r2SCAN on HSE06 geometries gives a pair made of Zr replacing Hf and Ti replacing Hf (Zr(Hf)–Ti(Hf)) in monoclinic HfO2 [P2_1/c, no. 14] (charge -2, spin 1, about C1 symmetry, nucleus: Hf with 7 O at 2.05 to 2.27 Å, 3.39 Å from the atom with the most spin) (remark: hardly checked against measurements for such a metal; the isotropic part lacks core polarization) an A_iso(¹⁷⁷Hf) of 1.96 MHz and a dipolar ¹⁷⁷Hf hyperfine coupling constant T (A∥ = a_iso + 2T) of -0.13 MHz.

hybrid DFT (HSE06) predicts that a pair made of an O vacancy defect and Sc replacing Hf (Vac(O)–Sc(Hf)) in HfZrO4 [Pc, no. 7] (polar orthorhombic phase, Hf and Zr in alternate (001) planes, charge +2, spin 1/2, on the O site with 2 Hf and 1 Zr at a mean 2.11 Å, about C1 symmetry, nucleus: Hf with 7 O at 2.06 to 2.26 Å, 3.16 Å from the atom with the most spin) (remark: the isotropic part lacks core polarization) has an A_iso(¹⁷⁷Hf) of -1.70 MHz and a dipolar ¹⁷⁷Hf hyperfine coupling constant T (A∥ = a_iso + 2T) of 0.21 MHz.